First-principles data

WC/2.2 nm HfO2/0.75 nm SiO2 gate stack whose O layer contains 1 C and 2 N by PBE => threshold voltage 0.237 V, log10 of the gate leakage -5.71 A/cm², channel charge 6.30 10¹²/cm², effective work function 4.45 eV, work of separation 7.17 J/m²
gamma-Ca2SiO4 (Pnma) by r2SCAN+U, at the ground state's structure => estimated depth of Eu²⁺'s 5d level below the conduction band 0.83 eV
K2Na5O2Br2Cl (I4/mmm) by r²SCAN => energy of formation -1.67 eV/atom
AlPO4 (framework type CAN) at T = 325 K and p = 3 bar, N2 containing 10% CF4, depressurized to 0.02 bar by PBE-D4 => working capacity 0.484 mmol/g